{"formula": "gamma-InSe", "sg": "R3m", "case": "Ge on Se's site, on the 3a site with 3 In neighbours at a mean 2.65 Å", "xc": "r2SCAN+rVV10", "remark": "this charge state isn't settled", "nearest-neighbour Ge–In distance, charge state 0 [angstrom]": 2.57, "Ge off-site displacement, q = 0 [angstrom]": 0.11}